Relaxed structures from a DFT study of Ru on Si's site at the Lomer edge dislocation in Si (Fd-3m)

They can include metastable forms and reference structures, such as a clean host or a free molecule. Learned potentials proposed many of the starting structures, and made any amorphous part.

The defect in the dipole's cell (RuSi559, charge -2), relaxed in r2SCAN:
560
Lattice="19.118 -19.3038 -1.9265 19.1181 19.3038 1.9234 0 0 15.3992" pbc="T T T"
Si 25.305 -4.655 -0.059
Si 19.2 -17.245 -0.002
Si 21.216 -15.86 -0.002
Si 17.386 -15.842 -0.002
Si 15.891 -11.685 -0.002
Si 19.631 -11.733 -0.003
Si 23.473 -11.717 -0.003
Si 12.123 -11.567 -0.001
Si 14.045 -10.3 -0.001
Si 17.78 -10.32 -0.002
Si 21.553 -10.332 -0.004
Si 25.451 -10.346 -0.005
Si 8.275 -6.477 0
Si 12.115 -6.476 -0.001
Si 15.825 -6.312 0
Si 19.535 -6.185 -0.003
Si 23.424 -6.118 -0.016
Si 27.369 -5.975 -0.02
Si 31.295 -6.047 0.013
Si 10.194 -5.24 0
Si 6.494 -5.026 0
Si 13.896 -5.025 -0.001
Si 17.576 -4.814 -0.002
Si 21.396 -4.791 -0.01
Si 33.355 -4.744 -0.004
Si 29.376 -4.561 -0.038
Si 9.001 -1.243 -0.001
Si 11.382 -1.244 0
Si 5.414 -0.762 0
Si 14.967 -0.761 -0.001
Si 1.547 -0.706 0
Si 18.834 -0.7 -0.002
Si 35.914 -0.665 -0.004
Si 22.699 -0.639 -0.012
Si 31.975 -0.557 -0.019
Si 27.052 -1.876 1.84
Si 18.849 -18.59 1.923
Si 17.579 -14.485 1.922
Si 21.397 -14.488 1.923
Si 19.53 -13.102 1.922
Si 23.397 -13.123 1.921
Si 15.817 -13.001 1.922
Si 10.194 -9.02 1.925
Si 14.047 -9.017 1.926
Si 17.784 -8.983 1.924
Si 21.561 -8.936 1.918
Si 25.457 -8.905 1.916
Si 29.312 -8.906 1.92
Si 8.263 -7.753 1.925
Si 12.124 -7.752 1.924
Si 15.89 -7.627 1.925
Si 19.626 -7.557 1.921
Si 23.476 -7.538 1.907
Si 27.382 -7.443 1.901
Si 10.193 -3.993 1.924
Si 6.584 -3.722 1.925
Si 13.804 -3.722 1.924
Si 17.387 -3.456 1.922
Si 21.218 -3.424 1.918
Si 25.166 -3.329 1.91
Si 33.465 -3.34 1.918
Si 29.308 -3.111 1.892
Si 8.504 -2.477 1.924
Si 11.881 -2.478 1.924
Si 4.988 -2.097 1.925
Si 15.398 -2.096 1.922
Si 19.194 -2.047 1.921
Si 23.055 -2.003 1.908
Si 35.572 -2.019 1.921
Si 31.566 -1.897 1.913
Si 7.938 1.902 1.924
Si 12.442 1.9 1.925
Si 3.94 2.028 1.925
Si 16.441 2.027 1.924
Si 20.293 2.062 1.925
Si 24.077 2.097 1.912
Si 34.52 2.096 1.919
Si 27.603 2.43 1.892
Si 30.986 2.449 1.902
Si 10.19 3.12 1.925
Si 14.337 3.348 1.925
Si 6.044 3.352 1.924
Si 18.281 3.443 1.926
Si 22.104 3.467 1.929
Si 25.693 3.701 1.918
Si 32.906 3.704 1.916
Si 29.289 3.956 1.906
Si 8.257 7.501 1.924
Si 12.127 7.495 1.924
Si 16.035 7.572 1.925
Si 19.875 7.564 1.925
Si 23.612 7.616 1.923
Si 27.379 7.736 1.922
Si 10.195 8.945 1.922
Si 14.061 8.938 1.925
Si 17.955 8.958 1.925
Si 21.725 8.981 1.924
Si 25.457 9.002 1.923
Si 29.31 9.003 1.922
Si 23.686 12.99 1.924
Si 16.123 13.136 1.928
Si 19.984 13.107 1.925
Si 18.124 14.497 1.924
Si 21.936 14.486 1.924
Si 19.199 -17.245 3.848
Si 21.216 -15.86 3.848
Si 17.387 -15.842 3.848
Si 15.889 -11.689 3.848
Si 19.631 -11.733 3.846
Si 23.473 -11.717 3.845
Si 12.117 -11.579 3.849
Si 14.04 -10.308 3.848
Si 17.777 -10.322 3.848
Si 21.553 -10.332 3.843
Si 25.45 -10.345 3.842
Si 8.274 -6.476 3.849
Si 12.114 -6.475 3.849
Si 15.825 -6.311 3.848
Si 19.532 -6.189 3.846
Si 23.401 -6.153 3.844
Si 27.351 -6.016 3.841
Si 31.273 -6.03 3.844
Si 10.193 -5.24 3.849
Si 6.491 -5.025 3.849
Si 13.896 -5.025 3.848
Si 17.576 -4.814 3.847
Si 21.395 -4.796 3.843
Si 25.287 -4.719 3.837
Si 33.338 -4.736 3.845
Si 29.314 -4.553 3.832
Si 9.002 -1.243 3.849
Si 11.384 -1.244 3.849
Si 5.411 -0.762 3.85
Si 14.973 -0.762 3.848
Si 1.541 -0.706 3.85
Si 18.846 -0.706 3.847
Si 22.72 -0.665 3.842
Si 35.904 -0.666 3.846
Si 26.658 -0.56 3.813
Si 31.958 -0.55 3.841
Si 7.546 0.549 3.849
Si 12.838 0.548 3.849
Si 3.605 0.672 3.85
Si 16.78 0.672 3.848
Si 20.655 0.714 3.846
Si 24.527 0.769 3.838
Si 34.092 0.764 3.845
Si 28.109 1.233 3.839
Si 30.493 1.235 3.842
Si 10.19 4.583 3.849
Si 14.212 4.746 3.85
Si 6.17 4.752 3.849
Si 25.607 5.007 3.842
Si 33.008 5.009 3.842
Si 29.302 5.209 3.835
Si 12.153 6.046 3.849
Si 8.23 6.05 3.848
Si 23.681 6.301 3.847
Si 27.389 6.457 3.845
Si 31.22 6.453 3.842
Si 21.727 10.316 3.849
Si 25.459 10.286 3.849
Si 19.884 11.739 3.85
Si 23.617 11.676 3.849
Si 22.12 15.845 3.849
Si 18.295 15.87 3.848
Si 20.312 17.253 3.848
Si 18.106 4.811 3.85
Si 21.919 4.818 3.851
Si 16.107 6.17 3.851
Si 19.971 6.199 3.852
Si 17.958 10.348 3.851
Si 14.065 10.364 3.858
Si 16.044 11.734 3.851
Si 12.151 11.814 3.854
Si 18.849 -18.59 5.773
Si 17.579 -14.484 5.773
Si 21.397 -14.487 5.772
Si 19.531 -13.1 5.773
Si 23.397 -13.121 5.772
Si 15.817 -13.001 5.775
Si 10.194 -9.02 5.773
Si 14.046 -9.017 5.771
Si 17.782 -8.983 5.773
Si 21.554 -8.945 5.772
Si 25.451 -8.916 5.772
Si 29.31 -8.911 5.772
Si 8.263 -7.753 5.774
Si 12.124 -7.752 5.773
Si 15.889 -7.627 5.772
Si 19.625 -7.557 5.772
Si 23.469 -7.554 5.772
Si 27.376 -7.46 5.772
Si 10.193 -3.993 5.774
Si 6.583 -3.722 5.774
Si 13.804 -3.722 5.773
Si 17.388 -3.458 5.773
Si 21.215 -3.43 5.772
Si 25.161 -3.337 5.772
Si 33.461 -3.341 5.772
Si 29.307 -3.109 5.772
Si 8.505 -2.477 5.774
Si 11.881 -2.479 5.774
Si 4.987 -2.097 5.774
Si 15.399 -2.097 5.773
Si 19.196 -2.05 5.773
Si 23.054 -2.012 5.773
Si 35.568 -2.019 5.772
Si 27.048 -1.884 5.772
Si 31.564 -1.893 5.772
Si 7.938 1.902 5.774
Si 12.444 1.9 5.774
Si 3.939 2.028 5.774
Si 16.446 2.025 5.773
Si 20.306 2.054 5.773
Si 24.103 2.09 5.773
Si 34.518 2.097 5.771
Si 27.617 2.461 5.772
Si 30.993 2.464 5.772
Si 10.191 3.12 5.774
Si 14.339 3.347 5.774
Si 6.044 3.352 5.774
Si 18.29 3.437 5.773
Si 22.117 3.458 5.773
Si 25.699 3.713 5.772
Si 32.914 3.712 5.772
Si 29.303 3.979 5.772
Si 8.256 7.5 5.773
Si 12.127 7.494 5.774
Si 16.037 7.569 5.778
Si 19.875 7.566 5.774
Si 23.615 7.613 5.773
Si 27.382 7.73 5.773
Si 10.192 8.945 5.771
Si 14.063 8.934 5.779
Si 17.955 8.958 5.775
Si 21.727 8.979 5.773
Si 25.46 8.999 5.773
Si 29.31 9 5.772
Si 23.682 12.991 5.773
Si 16.111 13.14 5.774
Si 19.977 13.109 5.774
Si 18.114 14.499 5.773
Si 21.93 14.487 5.773
Si 19.2 -17.245 7.698
Si 21.217 -15.859 7.697
Si 17.387 -15.842 7.698
Si 15.891 -11.685 7.699
Si 19.631 -11.733 7.699
Si 23.473 -11.717 7.699
Si 12.123 -11.567 7.698
Si 14.045 -10.3 7.697
Si 17.78 -10.32 7.698
Si 21.553 -10.332 7.701
Si 25.451 -10.346 7.702
Si 8.274 -6.476 7.699
Si 12.114 -6.475 7.698
Si 15.824 -6.312 7.698
Si 19.532 -6.189 7.698
Si 23.401 -6.153 7.7
Si 27.352 -6.016 7.703
Si 31.273 -6.029 7.7
Si 10.193 -5.24 7.699
Si 6.491 -5.025 7.698
Si 13.896 -5.025 7.698
Si 17.575 -4.815 7.698
Si 21.394 -4.796 7.702
Si 25.287 -4.719 7.707
Si 33.338 -4.736 7.7
Si 29.314 -4.553 7.712
Si 9.002 -1.243 7.698
Si 11.384 -1.244 7.699
Si 5.411 -0.762 7.699
Si 14.973 -0.762 7.698
Si 1.541 -0.706 7.699
Si 18.846 -0.706 7.699
Si 22.72 -0.666 7.703
Si 35.904 -0.665 7.697
Si 26.658 -0.56 7.732
Si 31.958 -0.55 7.703
Si 7.546 0.549 7.699
Si 12.838 0.548 7.699
Si 3.605 0.672 7.699
Si 16.78 0.671 7.699
Si 20.655 0.714 7.7
Si 24.527 0.769 7.708
Si 34.092 0.764 7.698
Si 28.109 1.233 7.704
Si 30.493 1.235 7.703
Si 10.189 4.583 7.698
Si 14.212 4.746 7.699
Si 6.17 4.752 7.699
Si 18.108 4.807 7.697
Si 21.92 4.817 7.695
Si 25.607 5.007 7.703
Si 33.009 5.008 7.702
Si 29.302 5.208 7.71
Si 12.152 6.046 7.698
Si 8.229 6.051 7.698
Si 16.111 6.164 7.698
Si 19.973 6.197 7.695
Si 23.681 6.3 7.698
Si 27.39 6.457 7.7
Si 31.221 6.452 7.702
Si 21.725 10.317 7.697
Si 25.458 10.287 7.697
Si 14.056 10.374 7.699
Si 17.954 10.35 7.699
Si 16.038 11.738 7.699
Si 19.881 11.74 7.698
Si 23.615 11.677 7.697
Si 12.133 11.832 7.699
Si 22.118 15.844 7.698
Si 18.292 15.87 7.698
Si 20.31 17.253 7.698
Si 18.854 -18.591 9.622
Si 17.579 -14.485 9.623
Si 21.397 -14.488 9.623
Si 19.53 -13.102 9.623
Si 23.397 -13.123 9.623
Si 15.819 -13 9.624
Si 10.194 -9.019 9.623
Si 14.048 -9.015 9.623
Si 17.784 -8.982 9.623
Si 21.561 -8.937 9.627
Si 25.457 -8.905 9.628
Si 29.312 -8.907 9.625
Si 8.263 -7.753 9.623
Si 12.124 -7.752 9.623
Si 15.891 -7.625 9.623
Si 19.627 -7.556 9.625
Si 23.476 -7.538 9.637
Si 27.382 -7.444 9.644
Si 10.193 -3.993 9.623
Si 6.584 -3.723 9.623
Si 13.804 -3.722 9.623
Si 17.387 -3.456 9.623
Si 21.218 -3.424 9.627
Si 25.167 -3.329 9.634
Si 33.466 -3.34 9.626
Si 8.505 -2.478 9.623
Si 11.881 -2.479 9.624
Si 4.988 -2.097 9.624
Si 15.398 -2.096 9.623
Si 19.194 -2.048 9.626
Si 23.055 -2.003 9.637
Si 35.572 -2.019 9.623
Si 31.566 -1.897 9.631
Si 7.938 1.902 9.623
Si 12.441 1.9 9.623
Si 3.939 2.028 9.624
Si 16.441 2.026 9.623
Si 20.294 2.06 9.622
Si 24.077 2.097 9.634
Si 34.52 2.096 9.624
Si 30.986 2.449 9.643
Si 10.189 3.12 9.623
Si 14.336 3.347 9.623
Si 6.044 3.352 9.623
Si 18.282 3.441 9.622
Si 22.105 3.466 9.618
Si 25.694 3.701 9.627
Si 32.906 3.704 9.628
Si 29.29 3.956 9.638
Si 8.256 7.5 9.624
Si 12.126 7.494 9.623
Si 16.038 7.567 9.62
Si 19.876 7.563 9.62
Si 23.613 7.616 9.622
Si 27.38 7.736 9.623
Si 10.192 8.945 9.626
Si 14.063 8.933 9.619
Si 17.956 8.956 9.621
Si 21.726 8.98 9.621
Si 25.457 9.002 9.622
Si 29.31 9.003 9.622
Si 23.682 12.991 9.622
Si 16.111 13.14 9.624
Si 19.978 13.108 9.623
Si 18.115 14.498 9.623
Si 21.93 14.486 9.623
Si 29.309 -3.111 9.653
Si 27.052 -1.876 9.704
Si 27.603 2.43 9.652
Si 19.201 -17.245 11.548
Si 21.217 -15.86 11.547
Si 17.387 -15.843 11.548
Si 15.891 -11.685 11.548
Si 19.631 -11.733 11.548
Si 23.473 -11.717 11.548
Si 12.122 -11.568 11.548
Si 14.044 -10.301 11.548
Si 17.78 -10.32 11.548
Si 21.553 -10.332 11.549
Si 25.451 -10.346 11.55
Si 8.275 -6.477 11.548
Si 12.115 -6.475 11.548
Si 15.826 -6.31 11.548
Si 19.536 -6.185 11.548
Si 31.295 -6.047 11.532
Si 10.194 -5.24 11.548
Si 6.494 -5.025 11.548
Si 13.896 -5.025 11.548
Si 17.576 -4.813 11.549
Si 33.355 -4.744 11.548
Si 9.001 -1.243 11.548
Si 11.382 -1.244 11.548
Si 5.414 -0.762 11.549
Si 14.967 -0.761 11.548
Si 1.547 -0.706 11.549
Si 18.833 -0.7 11.548
Si 35.914 -0.665 11.547
Si 7.547 0.549 11.548
Si 12.834 0.549 11.548
Si 3.608 0.673 11.549
Si 16.772 0.673 11.549
Si 20.64 0.72 11.544
Si 34.097 0.759 11.547
Si 10.19 4.583 11.548
Si 14.211 4.747 11.548
Si 6.17 4.751 11.549
Si 18.104 4.81 11.548
Si 21.916 4.819 11.546
Si 25.604 5.009 11.55
Si 33.01 5.011 11.549
Si 29.307 5.223 11.549
Si 12.152 6.046 11.548
Si 8.23 6.05 11.549
Si 16.107 6.17 11.548
Si 19.97 6.199 11.546
Si 23.679 6.302 11.547
Si 27.387 6.46 11.547
Si 31.226 6.46 11.546
Si 17.959 10.346 11.546
Si 21.727 10.316 11.547
Si 25.458 10.287 11.547
Si 14.066 10.364 11.54
Si 16.044 11.732 11.546
Si 19.884 11.738 11.547
Si 23.616 11.677 11.547
Si 12.15 11.814 11.544
Si 22.12 15.844 11.548
Si 18.296 15.87 11.548
Si 20.312 17.252 11.548
Si 23.424 -6.119 11.56
Si 27.369 -5.976 11.564
Si 21.396 -4.791 11.555
Si 25.305 -4.655 11.603
Si 29.376 -4.561 11.583
Si 22.699 -0.639 11.558
Si 31.975 -0.557 11.562
Si 24.527 0.775 11.551
Si 28.078 1.166 11.579
Si 30.472 1.204 11.564
Si 26.607 -0.641 11.746
Si 18.854 -18.591 13.473
Si 17.58 -14.485 13.472
Si 21.397 -14.488 13.472
Si 19.53 -13.102 13.472
Si 23.397 -13.123 13.472
Si 15.819 -13 13.473
Si 10.194 -9.019 13.473
Si 14.048 -9.015 13.473
Si 17.784 -8.981 13.473
Si 21.56 -8.937 13.472
Si 25.457 -8.904 13.472
Si 29.314 -8.905 13.472
Si 8.263 -7.752 13.474
Si 12.124 -7.751 13.473
Si 15.891 -7.625 13.473
Si 19.627 -7.555 13.472
Si 23.474 -7.54 13.472
Si 27.383 -7.447 13.472
Si 10.192 -3.994 13.474
Si 6.588 -3.724 13.474
Si 13.799 -3.723 13.473
Si 17.373 -3.456 13.473
Si 21.188 -3.413 13.472
Si 33.536 -3.347 13.472
Si 25.222 -3.114 13.472
Si 29.452 -3.076 13.472
Si 8.506 -2.478 13.473
Si 11.878 -2.479 13.474
Si 4.996 -2.097 13.474
Si 15.389 -2.095 13.473
Si 19.174 -2.047 13.473
Si 23.018 -2.002 13.472
Ru 27.2 -1.993 13.472
Si 35.614 -2.026 13.472
Si 31.65 -1.945 13.471
Si 7.938 1.902 13.473
Si 12.44 1.901 13.473
Si 3.94 2.028 13.474
Si 16.438 2.028 13.473
Si 20.292 2.061 13.473
Si 24.069 2.098 13.472
Si 34.52 2.095 13.471
Si 27.615 2.462 13.471
Si 30.986 2.456 13.472
Si 10.189 3.119 13.474
Si 14.334 3.349 13.473
Si 6.044 3.351 13.473
Si 18.281 3.44 13.473
Si 22.102 3.47 13.473
Si 25.687 3.703 13.472
Si 32.909 3.705 13.472
Si 29.301 3.976 13.472
Si 8.257 7.501 13.474
Si 12.127 7.494 13.474
Si 16.035 7.572 13.473
Si 19.876 7.564 13.473
Si 23.612 7.615 13.472
Si 27.379 7.736 13.472
Si 10.195 8.944 13.475
Si 14.06 8.938 13.472
Si 17.955 8.958 13.473
Si 21.725 8.98 13.472
Si 25.456 9.002 13.472
Si 29.309 9.003 13.472
Si 23.685 12.99 13.472
Si 16.123 13.135 13.469
Si 19.984 13.106 13.472
Si 18.124 14.497 13.473
Si 21.935 14.486 13.473
Si 26.607 -0.641 15.198
Si 7.547 0.549 15.399
Si 12.834 0.55 15.399
Si 3.608 0.672 15.399
Si 16.772 0.674 15.397
Si 20.64 0.72 15.402
Si 24.527 0.775 15.393
Si 34.097 0.759 15.395
Si 28.078 1.167 15.364
Si 30.472 1.205 15.381
Si 10.19 4.583 15.398
Si 14.211 4.747 15.399
Si 6.17 4.751 15.398
Si 18.104 4.811 15.398
Si 21.916 4.819 15.399
Si 25.604 5.009 15.394
Si 33.01 5.011 15.394
Si 29.307 5.223 15.395
Si 12.153 6.046 15.399
Si 8.231 6.05 15.398
Si 16.107 6.171 15.399
Si 19.97 6.199 15.4
Si 23.679 6.302 15.398
Si 27.387 6.46 15.397
Si 31.226 6.46 15.398
Si 17.957 10.348 15.399
Si 21.726 10.317 15.397
Si 25.458 10.287 15.397
Si 14.061 10.371 15.399
Si 16.043 11.736 15.398
Si 19.884 11.74 15.398
Si 23.616 11.677 15.397
Si 12.146 11.828 15.399
Si 22.134 15.843 15.398
Si 18.327 15.867 15.398
Si 20.331 17.251 15.397
